Computed values

Within rev-vdW-DF2, the elementary step CHCCCHO* + * → CHCCCH* + O* on Ir(100) (remark: not checked against measurements) is found to have a reaction energy relative to isolated adsorbed species, without coadsorbate interactions of -0.41 eV.